Task: estimate the r²SCAN+rVV10 result for ZnEt2 adsorbed on hydroxylated monoclinic HfO2(001), with 7.6 bridging OH per nm² (intact molecule, surface coverage 0.95 nm^-2).
Answer: E_def,surf 0.13 eV, adsorbate distortion energy 0.19 eV, adsorbate-slab interaction energy, excluding deformation energies -1.49 eV and adsorption energy contribution from nonlocal vdW correlation -0.53 eV

Task: estimate the r²SCAN+rVV10 result for SiMe2(OMe)2 adsorbed on α-cristobalite SiO2(101) with 4.9 single silanols per nm² (coverage 0.61 per nm², intact).
Answer: E_def,surf 0.23 eV, adsorbate distortion energy 0.14 eV, adsorbate-slab interaction energy, excluding deformation energies -1.43 eV and adsorption energy contribution from nonlocal vdW correlation -0.38 eV

Task: estimate the r²SCAN+rVV10 result for EtSH adsorbed on Si(100)-(2×1), with one H on each dimer atom (intact molecule, surface coverage 0.85 nm^-2).
Answer: E_def,surf 0.01 eV, adsorbate distortion energy 0.00 eV, adsorbate-slab interaction energy, excluding deformation energies -0.29 eV and adsorption energy contribution from nonlocal vdW correlation -0.20 eV

Q: What does r²SCAN+rVV10 give for N2 on a-Al2O3 with 7.2 F per nm² (intact molecule, surface coverage 0.90 nm^-2) (remark: one small patch, and a learned potential made the glass; the surface is metastable, as it has a lower form)?
A: The E_def,surf is 0.09 eV, the adsorbate distortion energy is 0.00 eV, the adsorbate-slab interaction energy, excluding deformation energies is -0.49 eV, the adsorption energy contribution from nonlocal vdW correlation is -0.09 eV, the ΔE_ZPE on adsorption is 0.05 eV and the top harmonic vibrational wavenumber of the adsorbate is 2448 cm-1.